Computed values

WSi3C4 (No. 156), biaxial ε∥ = +2.25%, (0001) plane
functional: SevenNet-0 (machine-learned potential)
atomic volume: 11.3 A^3/atom

MgZnO2 (No. 31), biaxial ε∥ = +0.5%, (001) plane
functional: SevenNet-l3i5 (machine-learned potential)
atomic volume: 12.9 A^3/atom